[r²SCAN + dilute-defect thermodynamics with r²SCAN vibrations] RhSi (space group P213), Rh on Si's site (remark: not checked against measurements): log10 of the equilibrium defect concentration per lattice site at 400 °C in the stoichiometric crystal = -14.0, lg cd at thermal equilibrium, 400 °C, +0.2 at.% Rh off stoichiometry, cd per lattice site = -3.3, lg cd at thermal equilibrium, 400 °C, +0.2 at.% Si off stoichiometry, cd per lattice site = -25.0
[HSE] 4H-SiC (space group #186), titanium interstitial (Ti_i), 4H polytype, charge 0, spin 1, about Cs symmetry, nucleus: Ti with 6 C at 2.13 to 2.36 Å and 6 Si at 2.20 to 2.46 Å, part of the defect and with the most spin (remark: transition-metal guests' couplings missed their lab check; the ground state is unsure; much of the isotropic part may be the PAW potential's error; the orbital term is left out, and may be large): smallest-magnitude principal value of the ⁴⁷Ti hyperfine tensor = 12.6 MHz, intermediate-magnitude principal value of the ⁴⁷Ti hyperfine tensor = 19.6 MHz, principal titanium-47 hyperfine parameter of greatest magnitude = 23.0 MHz, core-polarization contribution to the ⁴⁷Ti isotropic hyperfine coupling = 26.4 MHz
[r²SCAN] zinc-blende SiGe (space group F-43m), interstitial K, an ordered alloy, in the lowest form on its migration path (remark: a rival form or path lies close; not checked against measurements): relaxation volume at charge +1, Fermi level at the top of the valence band = 29.8 Å^3, relaxation volume at charge +1, Fermi level at the bottom of the conduction band = 27.0 Å^3
[PBE0-D3(BJ)//ωB97X-D3(BJ)] BeI → Be + I (gas phase) (remark: not checked against measurements): bond dissociation energy (BDE) at 0 K = 2.59 eV
[r²SCAN+rVV10] one Cs atom on free-standing monolayer 1H-MoS2 with a 21.8° tilt boundary of pentagons and heptagons, with Mo-Mo bonds, at the transition state for passing through: absolute out-of-plane displacement from the sheet mid-plane = 0.00 Å, net atomic charge of Cs from Bader analysis = 0.64 e, Hirshfeld magnetic moment of Cs = 0.07 μB, total magnetization = 1 μB, minimum Cs–Mo separation = 2.69 Å, minimum Cs–S separation = 3.10 Å
[PBE0-D3(BJ)//ωB97X-D3(BJ)] gas-phase dissociative electron attachment e⁻ + ZnCl2(py) → ZnCl(py)⁻ (as loosely held pieces) + Cl, py: pyridine (remark: not checked against measurements): 0 K thermochemical threshold energy = 2.97 eV
[HSE06 on r²SCAN geometries] amorphous InZnO_x (In/Zn = 1/3), Zn atom (bonded to 5 O; to 4 O without the defect; 2.54 Å from the defect) at interstitial H (charge +1; as a hydroxyl; nearest metals Zn at 2.5 Å, Zn at 2.5 Å, Zn at 2.6 Å, Zn at 2.6 Å and Zn at 2.6 Å) (remark: such values missed their lab check; a learned potential made the glass; includes a lasting rearrangement of the glass): ⁶⁷Zn NMR quadrupolar coupling parameter C_Q = 11.9 MHz
[harmonic transition-state theory on optB88-vdW//rev-vdW-DF2] the reaction CCHCCHCHCC* → CCHCHCCHC* + C* on Ru(0001) (remark: the same calculation in rev-vdW-DF2 missed its lab check on barriers): log10(kf/s⁻¹) at 200 °C = 1.0, log10(kf/s⁻¹) at 300 °C = 3.1, log10(kf/s⁻¹) at 400 °C = 4.6, log10 of the backward rate constant in site⁻¹ s⁻¹ at 300 °C and unit coverages = -2.8
[harmonic transition-state theory on RPBE//rev-vdW-DF2] reaction Al(EtCp)(CH3)2* → Al(CH3)2* + (EtCp)* on Al/Co-terminated CoAl(110) (remark: may include the slab's own magnetism; only an estimate, as no saddle converged): log10(kf/s⁻¹) at 200 °C = 13.0, log10(kf/s⁻¹) at 300 °C = 13.1, log10(kf/s⁻¹) at 400 °C = 13.1, log10 of the backward rate constant in site⁻¹ s⁻¹ at 300 °C and unit coverages = 5.4, log10 of the reactive sticking coefficient at 300 °C = -4.7
[HISS] an O vacancy near the interface of amorphous SiO2 on amorphous InGaZnO4 (model 2), 0.5 Å into the amorphous InGaZnO4 from interface 2, total charge 0, reaction: among the atoms of the O vacancy + H2, a step that breaks In-Si, Zn-O and H-H and forms In-O, In-O, In-O, In-H, Zn-O, Zn-O and Si-H (remark: one path at one site in one model; not checked against measurements): EIS − E(site⁰) − E(H2, gas) = 0.40 eV, energy of the final state with respect to the neutral site plus free H2 = -0.57 eV
[harmonic transition-state theory on optB88-vdW//rev-vdW-DF2] CHNH* dissociation to CNH* and H* on NiSi(010) with mixed Ni/Si termination (indexed with b < a < c) (remark: the same calculation in rev-vdW-DF2 missed its lab check on barriers): log10(kf/s⁻¹) at 200 °C = -0.1, log10(kf/s⁻¹) at 300 °C = 2.2, log10(kf/s⁻¹) at 400 °C = 3.8, log10 of the backward rate constant in site⁻¹ s⁻¹ at 300 °C and unit coverages = 6.5
[r²SCAN+rVV10] As substituting for N at the 180° domain wall on (21-30) in wurtzite AlN, an IDB* with a kink every 2½ cells, whose step moves those kinks, charge 0, one defect per 82 Å² of wall (remark: not checked against measurements; a deeper place may be missing): domain-wall binding energy of the defect (positive = bound) = 0.069 eV
[r²SCAN] TlTe (space group #140), r2SCAN structure (remark: without dispersion, so weakly bound layers or chains may lie too far apart): ⟨vF⟩ = 5.48 ×10⁵ m/s
[r²SCAN+rVV10] pyridine adsorbed on bare rutile TiO2(110), coverage 0.87 per nm², intact: net Bader charge of the adsorbate = 0.11 e, adsorption-induced vacuum level shift = -1.34 eV
[scalar-relativistic CCSD(T)] single gas-phase pair of neutral S and Cd atoms, lowest electronic state found, classical scattering by the repulsive part of the potential, by centre-of-mass energy (remark: not checked against measurements): σMT(E = 100 eV) = 3.86 Å², σMT(E = 300 eV) = 2.38 Å², σMT(E = 1000 eV) = 1.27 Å², σMT(E = 3000 eV) = 0.615 Å²
[HSE06 on r²SCAN geometries] amorphous InGaO_x (In/Ga = 1/2), O atom (bonded to 3 Ga at 1.88 to 1.96 Å), defect-free, quenched sample 1 (remark: such values missed their lab check; a learned potential made the glass): ¹⁷O QCC (C_Q) = 6.32 MHz
[non-spin-polarized r²SCAN+rVV10//rev-vdW-DF2 in VASP] the reaction Al(CH3)2Br* → Al(CH3)2* + Br* on Al3Ta(110) (remark: the same calculation in rev-vdW-DF2 missed its lab check; these minima needn't be the lowest): intrinsic forward barrier from the minimum immediately before the transition state = 0.130 eV, reverse barrier from the local minimum just after the transition state = 0.062 eV
[ωB97M-V//ωB97X-D3(BJ)] gaseous CH, name: methylidyne: adiabatic ionization energy (AIE) = 10.67 eV, EA_adiab = 1.24 eV
[rev-vdW-DF2] elementary step NCCN* → 2CN* on the Ir(111) surface (remark: not checked against measurements): reaction energy relative to isolated adsorbed species, without coadsorbate interactions = -0.45 eV
[PBEsol ΔSCF on HSE06 geometries] overlayer of Al2O3 on (001)-oriented InP terminated by indium atoms, O atom (bonded to 4 Al at 1.77 to 2.28 Å; 4.8 Å into the amorphous Al2O3 from the interface) in a stack (remark: atoms' shifts narrowly missed their lab check; one small model of the interface): O 1s binding energy shift relative to the average inside the amorphous Al2O3 = -0.32 eV, initial-state contribution to the O 1s core-level shift relative to the mean line inside the amorphous Al2O3 = -0.25 eV, screening contribution to the O 1s binding energy shift relative to the average in the amorphous Al2O3 interior = -0.07 eV
[PBE0-D3(BJ)//ωB97X-D3(BJ)] the gas-phase dissociative ionization e⁻ + Mo(allyl)(CO)2 → Mo(CO)2 + allyl⁺ + 2 e⁻ (remark: not checked against measurements; a ground state's spin is unsure): 0 K thermochemical threshold energy = 11.10 eV
[ωB97M-V//r²SCAN+rVV10] bare m-HfO2(-111) with adsorbed COS, coverage 0.76 per nm², intact (remark: not checked against measurements): adsorption energy (negative if bound) = -1.54 eV
[r²SCAN] a-InGaZnO (In:Ga:Zn = 2:1:2), In atom (neighbours O at 2.05, 2.13, 2.15, 2.17 and 2.23 Å; nearest metal Ga at 2.89 Å; 2.36 Å from the defect) at an O vacancy (charge +1; the missing O was bonded to 3 In and 1 Ga; nearest metals Ga at 1.8 Å, In at 2.4 Å, In at 2.4 Å, In at 2.5 Å and Ga at 3.6 Å) (remark: not checked against measurements; a learned potential made the glass; this method's Ga and In couplings were 30 to 70% too small in two measured radicals; the isotropic part lacks core polarization; this form is never the stable one in HSE06): isotropic hyperfine interaction with the indium-115 nucleus = 59.4 MHz, ¹¹⁵In hyperfine interaction along the principal axis of weakest coupling = 54.8 MHz, ¹¹⁵In hyperfine interaction along the principal axis of second-strongest coupling = 56.0 MHz, largest-magnitude principal value of the ¹¹⁵In hyperfine tensor = 67.3 MHz
[RPBE on rescaled rev-vdW-DF2 geometries] Si in place of one Ti atom 4.2 Å below the Si-terminated C49-TiSi2(021) surface, axes a < c < b (remark: the same calculation in rev-vdW-DF2 missed its lab check on pure metals; the real surface would probably be partly covered by its own adatoms): substitutional energy of Si at the Ti site (μ_Si and μ_Ti from the pure solids) = 4.29 eV
[rev-vdW-DF2 in Quantum ESPRESSO on VASP's geometries] a parallel bilayer of SnS2 on H-MoTe2 in AbA BcA stacking, sites lettered from the bottom, anions in capitals, strained to a common lattice (remark: not checked against measurements): dipole potential step (upper vacuum relative to lower vacuum) = -315.2 mV
[TASK on r²SCAN geometries] Nb-substituted SnO2 (P42/mnm, Sn-site dopant fraction x = 6.25%, N_Nb = 1.7×10²¹ cm⁻³), periodic array of neutral dopants, at the undoped r2SCAN lattice, no spin-orbit coupling (remark: the same calculation in HSE06 missed its lab check; dopant states pin the Fermi level, so the carrier count is an estimate): calculated doping-induced band gap change between the host-like band edges = 0.222 eV
[r²SCAN+rVV10] NiAl(110)-supported Co_6 cluster (bare support), lowest flat-lying form: min. d(Co–Co), intracluster = 2.32 Å, nearest-neighbor distance to a surface Ni atom = 2.33 Å, sum of the Bader charges of the cluster atoms = -1.31 e, Σm_Hirshfeld over the cluster atoms (spin only) = 11.6 μB, binding energy of the cluster to the surface, relative to the free cluster in the same frozen geometry (positive if bound) = 11.86 eV
[r²SCAN] C40 MoSi2, chlorine interstitial (Cl_i): shortest Cl–Si bond length, q = +1 = 2.13 Å, shortest Cl–Si bond length, q = -1 = 2.06 Å
[r²SCAN+rVV10] free-standing (001) slab of monoclinic (P21/c) ZrO2 with 6 cation layers, with 1 NH3 taken up on each face per 27 Å² cell (remark: not checked against measurements): mean metal–ligand bond length of surface NH2 species attached to 2 metal centres = 2.28 Å, average Bader charge of surface NH2 bonded to 2 cations = -0.59 e, avg. bond length of surface O (CN = 2) = 2.01 Å, average Bader charge on surface O atoms bonded to 2 cations = -1.26 e, avg. bond length of surface O (CN = 3) = 2.13 Å, average Bader charge on surface O atoms bonded to 3 cations = -1.33 e
[B2GP-PLYP-D3(BJ)//ωB97X-D3(BJ)] gas-phase dissociation SnH2Me2 → SnHMe2 + H (remark: not checked against measurements): bond dissociation energy (BDE) at 0 K = 3.16 eV
[PBEsol on rescaled r²SCAN geometries] W (space group #229), free-standing 1.19 nm thick (111) film, 13 atomic layers, 300 K, current along [10-1] (remark: not checked against measurements): Sharvin conductance per unit width with EF shifted by -0.2 eV = 8.94 G₀/nm, Sharvin conductance per unit width with EF shifted by -0.1 eV = 7.34 G₀/nm, Sharvin conductance per unit width with EF shifted by +0.1 eV = 7.20 G₀/nm, Sharvin conductance per unit width with EF shifted by +0.2 eV = 6.08 G₀/nm
[ωB97M-V//PBE0-D3(BJ)] gas-phase reaction La(vinyl)Cl2 → LaCl2 + vinyl (remark: not checked against measurements): BDE at 298 K = 348.4 kJ/mol, ΔrG (298 K, 1 bar) = 300 kJ/mol, ΔrG (500 K, 1 bar) = 265 kJ/mol, ΔrG (700 K, 1 bar) = 230 kJ/mol